formula & symmetry & case & functional & energy of the spin-disordered state relative to the magnetically ordered state [meV per spin] & local magnetic moment size in the magnetically disordered state relative to the ordered state [%] & pressure of the spin-disordered paramagnetic state relative to the magnetically ordered state [GPa] \\
\hline
tetragonal Mn4N3 & P4/nmm, #129 & transition: Néel & r2SCAN & 119 & 99 & 0.6 \\
monoclinic LaCmAu2 & P21/m, #11 & transition: Néel & r2SCAN & 19 & 100 & 0.0 \\